r2SCAN+SOC predicts that GaMg₃ (1 1 1) (space group Pm3̄m, no. 221) (12.5 Å thick film) has a surface energy of 0.60 J/m². HSE06 hybrid DFT gives YTe₂ (1 0 0) (space group P4/nmm, no. 129) (15.3 Å thick film) (remark: doubtful: it includes the strain energy of another functional's geometry) a surface energy of 0.40 J/m².